Simulation summary

r2SCAN run on trigonal Ga2Hf4C3 (P-3m1) finished: volume = 15.0 Å³ per atom